Computed values

With rev-vdW-DF2, we obtain for the formation of Ta(NH)Br3* and HBr* from Ta(NH)Br4* and H* on the nitrogen-terminated (10-11) facet of ε-TaN (remark: this method puts whole depositions too far uphill) a reaction energy with each species adsorbed separately of 1.59 eV.
Calculations on the addition VOCl3(g) + N2H4(g) → V(NH2NH)(OH)Cl3(g) with r²SCAN-D4//ωB97X-D3(BJ) (remark: not checked against measurements) yield an enthalpy barrier at 298 K with respect to the free reactants on the singlet potential energy surface of 60.2 kJ/mol.
Calculations on the decomposition of surface-bound CHF3 to surface-bound CF3 and hydrogen adatom on Rh(111) with optB88-vdW//rev-vdW-DF2 (remark: the same calculation in rev-vdW-DF2 missed its lab check) yield an ETS − EIS, with the adsorbed reactant as initial state of 0.99 eV and a transition-state energy referenced to the vapor-phase reactant of 0.73 eV.
Calculations on Al/Ir-terminated IrAl(110) with adsorbed cyclo-CCHCHCHCH with rev-vdW-DF2 yield a nearest surface Ir distance from adsorbate C of 2.10 Å, a nearest surface Al distance from adsorbate C of 2.26 Å, a r_max(C–C), adsorbate-internal bonds of 1.49 Å and a maximum C–H bond distance in the adsorbate of 1.10 Å.
Calculations on an O atom (bonded to 3 In; 3.09 Å from the defect) at interstitial H (charge -1; as a hydroxyl; nearest metals Ga at 2.5 Å, Zn at 2.7 Å, In at 2.7 Å, Zn at 3.1 Å and In at 3.2 Å) in a-InGaZnO (In:Ga:Zn = 4:1:1) with LAK on r²SCAN geometries (remark: such values missed their lab check; a learned potential made the glass; it may ionize in a larger cell; metals trap two of the electrons, and in HSE06 such forms are almost never as stable as charge +1) yield a ¹⁷O QCC (C_Q) of 5.33 MHz.
With r2SCAN meta-GGA, we obtain for a N-for-O substitution (N_O) in monoclinic hafnium oxide (O sublattice position coordinated by 3 Hf atoms, mean separation 2.08 Å, total spin magnetization 0 μB (charge state +3), 1 μB (charge state +2), metastable state of the +3 defect) (remark: one charge is never the lowest (negative U); a lower electronic state was found; one charge would lose its carrier to a band; the host also self-traps holes; such energies were too low in their lab check) an E_opt (vertical), hole photoionization to the valence band from charge +3 of 1.00 eV.
Calculations on the gas-phase dissociative ionization e⁻ + AlMe3(py) → AlMe2(py) + CH3⁺ + 2 e⁻ (py: pyridine) with r²SCAN-D4//ωB97X-D3(BJ) (remark: not checked against measurements) yield a thermodynamic energy threshold E_thr at 0 K of 12.97 eV.
With DFT-LDA, we obtain for Ruddlesden-Popper Sr3Hf2O7 (stress-free, space group Cmc21, the ideal Ruddlesden-Popper cell's axes a ≤ b) (remark: the same calculation in r2SCAN+rVV10 missed its lab check) a frequency of the a-polarised soft phonon of 132 cm^-1, a soft-mode frequency (E ∥ b) of 132 cm^-1, a soft phonon frequency for polarization along c of 153 cm^-1, a proportion of the ionic dielectric response along a arising from the soft phonon of 0.14, a fractional soft-mode contribution to ε_ion along b of 0.14 and a ratio of the soft-mode dielectric strength to the ionic permittivity along c of 0.16.
Calculations on C at an interstitial site (C_i) in tetragonal lead titanate with DD-RSH-CAM (remark: a lower state may be missing; a further charge may be stable; this method missed its lab check) yield a maximum stable charge state of 4 e and a lowest stable net charge of -2 e.
With transition-state theory on HSE06-D3(BJ)//r²SCAN+rVV10, we obtain for the reaction [C6H6N]* + WCl5 → Cl* + [C6H6N]WCl4 at a full inhibitor layer of aniline (bound by aniline + OH* → C6H6N* + H2O; 4.5 per nm²) on amorphous Al2O3 film surface with an areal OH density of 7.2/nm² (1.11 nm² supercell, gas pressure 10 Pa) (remark: not checked against measurements; one patch of a glass that a learned potential made; the slab has a lower form; the top may be a constrained point on the way into the layer; with estimated vibrations) a decadic logarithm of the reverse reaction rate constant, k in s⁻¹, at 400 °C of -8.7 and a log10 of the reactive sticking coefficient at 400 °C of -20.6.
Calculations on the reaction Hf(NMe2)4 → C8H23HfN4* + H* (by C-H scission; Hf(NMe2)4 = tetrakis(dimethylamido)hafnium) at a full inhibitor layer of benzaldehyde (bound by benzaldehyde → C7H5O* + ½ H2; 2.0 per nm²) on clean tungsten (110) surface (1.48 nm² supercell, gas pressure 10 Pa) with transition-state theory on rev-vdW-DF2//r²SCAN+rVV10 (remark: not checked against measurements; with estimated vibrations) yield an activation energy for reaction out of the adsorbed state from the Arrhenius equation at 250 °C of 0.53 eV, a log k (base 10, k in s⁻¹) for the surface reaction from the adsorbed state at 250 °C of 8.0, a decadic logarithm of the reverse reaction rate constant, k in s⁻¹, at 250 °C of 3.7 and a log10 of the reactive sticking coefficient at 250 °C of -8.4.
With r²SCAN+rVV10, we obtain for the reaction H(g) → H(surface) on H-covered Al(100) at a coverage of 6.3 H atoms/nm², starting from the clean surface (surface area of 1.27 nm² per cell) (remark: this method missed its lab check) a mean reaction energy between zero coverage and this coverage of -2.37 eV.
With r²SCAN+rVV10, we obtain for the added Cu atom (originally bonded to 3 Cu) carrying 2 CH3COO on Cu(111) with an adatom (1.37 nm² cell) a QTAIM charge of the Cu atom of 0.53 e, a total Bader charge of the ligands of -1.37 e, a Cu atom outward displacement of 0.01 Å, a minimum Cu-surface bond length of 2.39 Å and a number of remaining Cu–surface bonds of 3.
Calculations on SiC/RhAl(110) interface with a thin melt-quenched SiC layer on CsCl-type RhAl (44 atoms/nm² layer, averaged over 2 samples, 100 Å² surface cell) with r²SCAN + Boltzmann transport (remark: this method missed its lab check on pure metals; a learned potential made the layer; a wider cell would probably scatter more) yield a diffuse scattering fraction 1 - p (0 for specular scattering) of 0.609, a one surface's contribution to (ρ − ρ0)d in a thick film, averaged over all current directions of 17.24 μΩ cm nm, a thickness-normalized surface resistivity contribution, Δρ·t per surface, thick film, [001] current direction of 22.44 μΩ cm nm and a thickness-normalized surface resistivity contribution, Δρ·t per surface, thick film, [1-10] current direction of 12.04 μΩ cm nm.
Calculations on the gas-phase ion-pair formation e⁻ + c-C6H12 → C6H11⁺ (SMILES [CH]1CCCCC1) + H⁻ + e⁻ (parent molecule: cyclohexane) with PBE0-D3(BJ)//ωB97X-D3(BJ) (remark: not checked against measurements) yield a thermodynamic energy threshold E_thr at 0 K of 10.43 eV.
Calculations on a Zn atom (bonded to 4 O; 3.64 Å from the defect) at an O vacancy (charge +2; the missing O was bonded to 2 In and 2 Zn; nearest metals In at 1.6 Å, Zn at 2.8 Å, In at 2.8 Å, Zn at 3.2 Å and Zn at 3.2 Å) in amorphous In-Zn oxide (In:Zn = 1:3) with r2SCAN meta-GGA (remark: not checked against measurements; a learned potential made the glass; includes a lasting rearrangement of the glass; without the cell's charged background, about 0.2 eV higher per unit of positive charge; with the core hole its sign may differ) yield a Zn 1s binding energy shift in the initial-state approximation, relative to the Zn mean in the pristine film of 0.09 eV and an initial-state Zn 1s core-level shift (CLS) from the same atom's binding energy in the pristine structure of 0.10 eV.